Cr3C(010) on top of α-W(110) was studied in r²SCAN+rVV10, where its work of separation equals 6.52 J/m², its shortest distance across equals 2.44 Å and its contact potential equals -0.716 eV.
BaGeF6(10-10) on top of NaF(100) was studied in r²SCAN+rVV10, where its work of separation equals 0.320 J/m², its shortest distance across equals 2.17 Å and its interface dipole equals 0.997 eV.
Within r²SCAN+rVV10, Pd2Si(10-10) on top of PdTe(10-11) is found to have a work of separation of 1.97 J/m², a shortest distance across of 2.33 Å and a contact potential of 0.00372 eV.
Within r²SCAN+rVV10, LaPd3(110) on top of Cu(110), coincidence cell 2 is found to have a work of separation of 3.22 J/m², a shortest distance across of 2.47 Å and a contact potential of -0.309 eV.
Fm-3m Ag(100) on P63/mmc CuScO2(10-10) was studied in r²SCAN+rVV10 (remark: this method failed a lab check: work of separation), where its work of separation equals 0.854 J/m².
hexagonal NbN(10-12) on top of NbTe4(100) was studied in r²SCAN+rVV10, where its work of separation equals 2.38 J/m², its shortest distance across equals 2.68 Å and its contact potential equals -0.829 eV.
Within r²SCAN+rVV10, YP(100) on top of Cu(111), coincidence cell 4 is found to have a work of separation of 1.92 J/m², a shortest distance across of 2.29 Å and a contact potential of -0.946 eV.
the TiO2-terminated BaTiO3(001)–Na(110) interface was studied in r²SCAN+rVV10 (remark: this method failed a lab check: a work of adhesion's change between two substrates), where its work of separation equals 1.54 J/m², its work of adhesion (at most twice the metal's surface energy) equals 0.526 J/m² and its contact angle equals 0 degrees.
Within r²SCAN+rVV10, I4/mmm Bi2O2Te(103) on P-4m2 InGaP2(100) [zincblende (110)] is found to have a work of separation of 0.711 J/m², a shortest distance across of 1.94 Å and an interface dipole of -0.688 eV.
Within r²SCAN+rVV10, the Ta2C(0001)–Sb(0001) interface is found to have a work of separation of 1.95 J/m², a work of adhesion (at most twice the metal's surface energy) of 0.601 J/m², a contact angle of 0 degrees and a spacing of 2.40 Å.
KPrO2(10-14) on top of monoclinic BiVO4(010) was studied in r²SCAN+rVV10, where its work of separation equals 1.06 J/m², its shortest distance across equals 2.11 Å and its interface dipole equals -2.45 eV.
As2Se3(010) on top of InP(100), coincidence cell 2 was studied in r²SCAN+rVV10, where its work of separation equals 0.437 J/m², its shortest distance across equals 2.87 Å and its interface dipole equals -0.251 eV.
Fm-3m BaF2(111) on P4/nmm BiOF(001) was studied in r²SCAN+rVV10, where its work of separation equals 0.589 J/m², its shortest distance across equals 2.57 Å and its interface dipole equals -0.192 eV.
Within r²SCAN+rVV10, TaO2(100) on top of AlGaN2(100) [wurtzite (11-20)] (remark: this method failed a lab check: work of separation) is found to have a work of separation of 3.03 J/m².
the Ta2C(01−11)–Cr(110) interface was studied in r²SCAN+rVV10, where its work of separation equals 3.93 J/m², its work of adhesion (at most twice the metal's surface energy) equals 3.93 J/m², its contact angle equals 75.3 degrees and its spacing equals 2.15 Å.
Within r²SCAN+rVV10, YSb(100) on top of K2PtCl6(100) (remark: this method failed a lab check: work of separation) is found to have a work of separation of 0.209 J/m².
Within r²SCAN+rVV10, Ge(100) on top of Ca3WO6(001) is found to have a work of separation of 1.49 J/m², a shortest distance across of 1.86 Å and an interface dipole of 2.35 eV.
Within r²SCAN+rVV10, Im-3m Mo(100) on R-3m CuFeO2(01-12) (remark: this method failed a lab check: work of separation) is found to have a work of separation of 3.39 J/m².
Within r²SCAN+rVV10, Cu(111) on Ti-ended PbTiO3(100) (tetragonal perovskite structure) (remark: this method failed a lab check: a work of adhesion's change between two substrates) is found to have a work of separation of 1.12 J/m², a work of adhesion (at most twice the metal's surface energy) of 1.12 J/m² and a contact angle of 113 degrees.
RbLuS2(0001) on top of MoSe2(0001) was studied in r²SCAN+rVV10, where its work of separation equals 0.318 J/m², its shortest distance across equals 3.45 Å and its interface dipole equals -3.05 eV.
hexagonal La(0001) on top of ZnGeAs2(101) was studied in r²SCAN+rVV10 (remark: this method failed a lab check: work of separation), where its work of separation equals 2.17 J/m².
Within r²SCAN+rVV10, NdZn(110) on top of Ru(10-10), coincidence cell 4 is found to have a work of separation of 3.84 J/m², a shortest distance across of 2.45 Å and a contact potential of -1.44 eV.
Ti2AlC(0001) on top of ZnGa2O4(111) was studied in r²SCAN+rVV10 (remark: this method failed a lab check: work of separation), where its work of separation equals 3.54 J/m².
Ba3W2O9(01-12) on top of Ta3N5(001) was studied in r²SCAN+rVV10, where its work of separation equals 0.956 J/m², its shortest distance across equals 2.05 Å and its interface dipole equals -0.859 eV.
Au(110) on top of Bi2In4S9(101), coincidence cell 3 was studied in r²SCAN+rVV10 (remark: this method failed a lab check: work of separation), where its work of separation equals 0.799 J/m².
Within r²SCAN+rVV10, Ag(111) on top of Zr3GeO8(001), coincidence cell 2 (remark: this method failed a lab check: work of separation) is found to have a work of separation of 0.707 J/m².
Within r²SCAN+rVV10, Al(100) on top of Zr3Ge(100) is found to have a work of separation of 3.17 J/m², a shortest distance across of 2.60 Å and a contact potential of 0.779 eV.
Within r²SCAN+rVV10, CoGe(100) on top of TiN(100) is found to have a work of separation of 1.94 J/m², a shortest distance across of 1.86 Å and a contact potential of 1.92 eV.
Within r²SCAN+rVV10, rhombohedral Al2O3(0001) on top of AlAs(110), coincidence cell 2 is found to have a work of separation of 1.09 J/m², a shortest distance across of 1.71 Å and an interface dipole of -1.19 eV.
Tl2BeF4(001) on top of CuGaSe2(110) was studied in r²SCAN+rVV10, where its work of separation equals 0.375 J/m², its shortest distance across equals 1.92 Å and its interface dipole equals -1.04 eV.
Within r²SCAN+rVV10, Pm-3m KMgF3(100) on P-4m2 Ga2AsP(001) [zincblende (100)] is found to have a work of separation of 0.691 J/m², a shortest distance across of 2.04 Å and an interface dipole of -0.557 eV.
Within r²SCAN+rVV10, La2TiO5(001) on top of Si3Ge(112) [diamond structure (110)] is found to have a work of separation of 1.82 J/m², a shortest distance across of 1.67 Å and an interface dipole of -2.62 eV.